Crystal  Case  Theory  Remark  Zr 3d5/2 BE (vs. E_vac, one-point calibration to experiment) [eV]
hydroxylated (-111) surface of monoclinic ZrO2 (2.3 terminal OH/nm², 2.3 bridging OH/nm², 2.3 H2O/nm²)  surface Zr atom (bonded to 7 O; 2.7 Å below the surface's top heavy atom; one of 9 alike)  HSE06 ΔSCF on r²SCAN+rVV10 geometries  its lab check passed, but had no case like this; its calibration, in a metal, may not carry over; less sure for a transition metal in a compound  186.39